Ge3Si3N8 (R3) / PET-MAD-S 1.6+D3(BJ) (machine-learned potential) / modulus of rigidity (Hill average): 133.4 GPa / E_Hill: 339.2 GPa / C11: 463.1 GPa / C12: 156.1 GPa / C13: 118.8 GPa / C33: 510.1 GPa